Computed values

crystal	symmetry	case	method	remark	result
(0001) face of beta-Si3N4 bearing 6.0 fluorine atoms and 6.0 NH per square nanometer	-	ligand transfer F* + Sn(acac)2 → acac* + SnF(acac), which hands acac to a top Si atom (originally bonded to 3 N and 1 F), cell area 1.50 nm²	r2SCAN+rVV10	-	Bader charge of the reacting Si at the TS 3.23 e; Bader charge of the reacting F at the TS -0.81 e; Bader charge of the reacting Sn at the TS 1.51 e
monoclinic HfO2	P21/c	interstitial H next to interstitial N, net spin 1 μB at charge -1 and 0 μB at charge -2, in a metastable form at charge -2	DD-r2SCAN	one charge is never the lowest (negative U); the same atoms are lower as another defect; such values missed their lab check	emission linewidth at 0 K for electron capture by the -1 charge state 0.61 eV
β-Ga2O3	-	Vac(Ga)-mediated Sn(Ga) diffusion, path: the lowest for long-range travel along one line, charge -2	r²SCAN	depends on the cell's size; not checked against measurements	migration energy 2.84 eV; activation volume for migration (positive when the barrier increases with pressure) 2.4 Å³; strain derivative of the migration barrier for biaxial strain in the (001) plane (tensile positive) 73 meV/%; dE_m/dε (uniaxial stress ∥ [100], tensile ε > 0) 96 meV/%
substitutional Cl impurity at a lattice site 2.1 Å beneath the (0001) surface of Ru	-	-	RPBE on rescaled rev-vdW-DF2 geometries	the same calculation in rev-vdW-DF2 missed its lab check on pure metals	E_f(Cl_Ru) vs. HCl(g) − 0.5 H2(g) and solid Ru 4.85 eV; ΔE_seg (this site minus the equivalent site at 4.2 Å depth) 0.02 eV
NO-covered Ru/Si-terminated RuSi(110) in the CsCl structure	-	A = 0.97 nm²	optB88-vdW//rev-vdW-DF2	not checked against measurements; at best metastable in rev-vdW-DF2; lies above a mixture of thinner and denser layers in rev-vdW-DF2	average E_ads at 13.4 adsorbates/nm², negative for exothermic adsorption -0.90 eV; average E_ads at 14.4 adsorbates/nm², negative for exothermic adsorption -0.90 eV
low quartz (SiO2)	-	fluorine interstitial defect adjacent to aluminum at the silicon position, charge +1, spin 1/2, about C1 symmetry, nucleus: O with 1 Si at 1.66 Å and 1 Al at 1.74 Å, with the most spin	DD-PBE0 on HSE06 geometries	a lower, rearranged state exists; HSE06, which gave the structure, may spread the hole too far; the sign means little, as η is near 1	¹⁷O CQ -12.0 MHz
Al(Me-amd)Cl2 adsorbed on Al-terminated θ-CuAl2(001)	-	Me-amd: N,N'-dimethylacetamidinate	detailed balance with unit sticking on rev-vdW-DF2	this method missed its lab check on binding energies	log10 k_des(200 °C) in s⁻¹ 1.8; log10 k_des(300 °C) in s⁻¹ 5.3; log10 k_des(400 °C) in s⁻¹ 7.6
BaPt2Ga2	P2_1/c	structure optimized with r2SCAN, axes chosen so that a > c > b	HSE06	-	Fermi velocity averaged over the Fermi surface 4.61 ×10⁵ m/s